First-principles data

[PBEsol] cubic Ni (space group Fm3̄m), solute Cd on the (100) surface, (9 1̄ 1) vicinal slab, no reconstruction, steps ∥ [011], terraces 11.0 Å across, 1 Cd/7.3 Å of step, Cd-for-Ni substitution in the surface layer at mid-terrace: atomic magnetic moment of cadmium = 0.0 Bohr magnetons